Calculated properties

Calculations on Tc2Ra3O9 (R-3m, No. 166) with r2SCAN yield a states at Fermi level with spin-orbit coupling of 0.31 per eV per atom.

With r2SCAN, we obtain for GaPd2BaSb (P4/nmm, No. 129) a states at Fermi level with spin-orbit coupling of 0.57 per eV per atom.